First-principles data

DFT (r2SCAN) run on Nb_i in amorphous Ta39Al14N47, atom relaxed after insertion at the largest voids, unweighted mean over sites (remark: a learned potential made the glass) finished: QTAIM charge of Nb at the equilibrium position = 1.44 e, atoms-in-molecules (AIM) volume of Nb at its stable site = 13.2 Å3, local magnetic moment of Nb in the relaxed position = 0 μ_B, d_NN of Nb at its relaxed site = 2.08 angstrom